DFT results

Cu (Fm-3m), Ru_Cu-H_i pair, supercell size: 108 sites; RPBE on rescaled r2SCAN geometries (remark: not checked against measurements; only an order of magnitude, with no vibrational entropy); log₁₀ Keq for the pairing reaction X + Y ⇌ XY at 100 °C (dilute limit, concentrations normalized per host atom) 5.5; log₁₀ Keq for the pairing reaction X + Y ⇌ XY at 400 °C (dilute limit, concentrations normalized per host atom) 3.4